Simulation summary

Q: What does r2SCAN+SOC give for molybdenum at the titanium position in Ti2Ru [No. 139] (1 of 18 replaced)?
A: The ΔE_sub is 0.28 eV.

Q: What does r2SCAN+SOC give for Y substituting for La in LaRuSi2 [P21/m] (1 in 8) (remark: doubtful: it includes the strain energy of another functional's geometry)?
A: The ΔE_sub is -0.03 eV.

Task: estimate the r²SCAN result for Ge substituting for Al (next to 6 Al, 2 Cu, 2 Ti and 2 W) in Ti2WCuAl8 [Amm2] (1 in 24).
Answer: ΔE_sub 0.58 eV

Task: estimate the r2SCAN+rVV10 result for lead at the aluminum position (site 1 of 2) in InAl2P3 [No. 146] (1 of 16 replaced) (remark: doubtful: it includes the strain energy of another functional's geometry).
Answer: ΔE_sub 2.81 eV

Q: What does DFT-LDA give for sulfur at the tellurium position (next to 3 Sb) in BiSb2Te3 [No. 164] (1 of 24 replaced) (remark: doubtful: it includes the strain energy of another functional's geometry)?
A: The ΔE_sub is -0.04 eV.

Q: What does HSE give for Sn substituting for Ge (site 2 of 5) in Ge5Si2C9 [P1] (1 in 15) (remark: doubtful: it includes the strain energy of another functional's geometry)?
A: The ΔE_sub is 1.24 eV.

Q: What does HSE give for Te substituting for S (site 1 of 3) in BeLa3AlS7 [P63] (1 in 28) (remark: doubtful: it includes the strain energy of another functional's geometry)?
A: The ΔE_sub is 1.55 eV.

Task: estimate the PET-OMat-S (machine-learned potential) result for iridium at the cobalt position in MoRu10Co [No. 148] (1 of 4 replaced).
Answer: ΔE_sub -0.52 eV

Q: What does HSE give for gallium at the tin position in Cu2Sn [No. 129] (1 of 8 replaced)?
A: The ΔE_sub is 0.15 eV.

Task: estimate the r²SCAN result for Co substituting for Rh in Y4Rh [I-42d] (1 in 6) (remark: doubtful).
Answer: ΔE_sub 1.78 eV

Task: estimate the GGA-PBEsol result for silver at the iridium position (6-fold site) in La3Ir7Pd2 [No. 12] (1 of 21 replaced).
Answer: ΔE_sub 0.62 eV

Q: What does r2SCAN+rVV10 give for palladium at the tin position in CZTS [No. 121] (1 of 4 replaced)?
A: The ΔE_sub is 1.68 eV.

Task: estimate the HSE result for palladium at the germanium position in germanium disulfide [No. 122] (1 of 10 replaced) (remark: doubtful: it includes the strain energy of another functional's geometry).
Answer: ΔE_sub 2.89 eV

Task: estimate the SG4 result for copper at the niobium position in C15 NbCr2 [No. 227] (1 of 8 replaced).
Answer: ΔE_sub 1.23 eV

Q: What does r²SCAN give for lead at the titanium position in titanium dioxide-II (1 of 8 replaced)?
A: The ΔE_sub is 7.53 eV.

Q: What does GGA-PBEsol give for In substituting for Ge in Sc4Ge3 [I-43d] (1 in 12)?
A: The ΔE_sub is 1.59 eV.

Task: estimate the r2SCAN+D3(BJ)-ATM result for lithium at the tin position in K2NiF4-type barium orthostannate (1 of 5 replaced).
Answer: ΔE_sub 5.89 eV

Q: What does SevenNet-0 (machine-learned potential) give for fluorine at the oxygen position (site 1 of 2) in TaTi2O6 [No. 136] (1 of 24 replaced)?
A: The ΔE_sub is 0.18 eV.

Q: What does HSE give for tantalum at the scandium position in ScRuGa5 [No. 123] (1 of 4 replaced)?
A: The ΔE_sub is 1.79 eV.

Task: estimate the GGA-PBEsol result for cadmium at the mercury position (site 5 of 5) in Hg5Zn2Se2Te5 [No. 8] (1 of 15 replaced) (remark: doubtful).
Answer: ΔE_sub -0.45 eV

Task: estimate the r²SCAN result for phosphorus at the selenium position in Sc4As3Se [No. 221] (1 of 4 replaced).
Answer: ΔE_sub 0.29 eV

Q: What does PET-OMat-S (machine-learned potential) give for V substituting for Ta (13-fold site) in Ta3Mn [P4/mmm] (1 in 24)?
A: The ΔE_sub is 0.26 eV.

Q: What does SCAN give for Ag substituting for Al in RuAl2 [I4/mmm] (1 in 18) (remark: doubtful: it includes the strain energy of another functional's geometry)?
A: The ΔE_sub is 1.91 eV.

Task: estimate the GAM result for lanthanum at the niobium position in anti-NiAs-type niobium nitride (1 of 18 replaced) (remark: doubtful: it includes the strain energy of another functional's geometry).
Answer: ΔE_sub 1.96 eV